First-principles data

Q: What does r²SCAN+rVV10 give for SnHf2Se6 in C2/m?
A: The calculated electronic band gap is 0.61 eV.

Q: What does PET-OMat-S+D3(BJ) (machine-learned potential) give for HfSe2 (hafnium diselenide) in R-3m?
A: The E_f is -1.33 eV/atom.

Q: What does r²SCAN+rVV10 give for CO2 (carbon dioxide) in Cmce (at 2 gigapascals) (remark: doubtful)?
A: The change in cell volume is -11.00 %.

Q: What does rev-vdW-DF2 give for HgPbTe2 in Amm2 (at 4 gigapascals)?
A: The density of electronic states g(E) within roughly 0.2 eV on either side of the Fermi level is 0.431 states/eV per atom and the avg. Fermi velocity vF is 4.669 10⁵ m/s.

Q: What does DFT (PBEsol) give for Ga7P5Sb2 in R3m ((10-10)-plane biaxial strain: -1.5%)?
A: The mean atomic volume is 21.9 Å^3/atom.

Task: estimate the hybrid DFT (HSE06) result for Hf4Ru8SnGe3 in Pm-3m.
Answer: calculated electronic band gap 0.51 eV

Task: estimate the GFN1-xTB (tight binding) result for B7NP6 in I-4m2 ((001)-plane biaxial strain: +3%).
Answer: electron effective mass m* 0.42 m0

Task: estimate the mBEEF result for pyrite-type SiN2 (-2.4% uniaxial strain parallel to [001]) (remark: doubtful).
Answer: directionally averaged hole effective mass (harmonic mean) 0.720 m0